First-principles data

According to DFT-LDA, Ti4S4TeSe3 (space group P3m1) (remark: doubtful: it includes the strain energy of another functional's geometry) has a formation energy of -1.39 eV/atom. At the r²SCAN level, the neutral silver vacancy ($\mathrm{V_{Ag}}$) in cubic Ag1 Li2 Sn1 (space group #225) (supercell of 32 atoms) shows a density of states within about 0.4 eV of the Fermi level of 0.308 states/eV per atom. At the r²SCAN level, monoclinic ordered AlP$_{0.375}$As$_{0.25}$Sb$_{0.375}$ (space group #6) shows a formation energy of -0.47 eV/atom. According to r²SCAN, Zr substituting for Sc (site 2 of 2) in ScAlO3 (space group R3) (1 in 8) (remark: doubtful: it includes the strain energy of another functional's geometry) has a substitution energy of 2.51 eV. According to GGA-PBEsol, a chlorine atom occupying a phosphorus lattice site ($\mathrm{Cl_{P}}$) (site 1 of 2) in cubic Mn6 Ni16 P7 (space group #225) (substituted fraction x = 1/7) has a density of states within about 0.4 eV of the Fermi level of 0.525 states/eV per atom, a spin polarisation near the Fermi level of -15.98 %, a net spin moment of the cell of 22.64 μB and a largest spin moment on one atom of 3.416 μB. At the rev-vdW-DF2 level, a neutral B interstitial in CrSe2 (space group P63/mmc) (under +1% of biaxial strain in the (0001) plane, 24-atom cell) shows a largest shift of a host atom of 0.293 Å. At the GGA-PBE level, a germanium atom occupying an aluminum lattice site ($\mathrm{Ge_{Al}}$) (site 2 of 5) in rhombohedral ordered AlP$_{0.8}$As$_{0.2}$ (space group #160) (doped with 6.67% germanium) (remark: doubtful) shows a net spin moment of the cell of 0.251 μB and a largest spin moment on one atom of 0.039 μB. According to r²SCAN, monoclinic Ge1 Pb1 Sn4 Te6 (space group #12) (remark: doubtful) has a hole mass (harmonic mean over directions) of 0.042 m_e. At the DFT-LDA level, a two-dimensional (2D) nanosheet of tetragonal F4 Pb1 (space group #139) (thickness 1 layer) shows a computed smallest direct gap of 2.497 eV. According to GGA-PBE, the hexagonal Se4 Ti3(0001) surface (space group #176) (d$_{slab}$ = 8.9 Å) has a surface energy of 0.76 J/m2. According to GGA-PBE, tetragonal ordered TlInI$_{0.75}$Cl$_{0.25}$Br (space group #107) has a formation energy of -0.74 eV/atom. According to DFT-LDA, the monoclinic As3 Br3 Ca2 Si2(010) surface (space group #8) (d$_{slab}$ = 8.2 Å) has an ionization energy of 5.51 eV.